Nb11Ru [Immm] by MACE-MPA-0 (machine-learned potential) => incompressibility 195 GPa
CaAuAs [P-6m2] by r2SCAN meta-GGA => lattice parameter along the a axis 4.363 Å, lattice constant c 4.147 Å, D_calc 7.577 g/cm3, ⟨dNN⟩ 2.767 Å, shortest Au nearest-neighbor distance 2.519 Å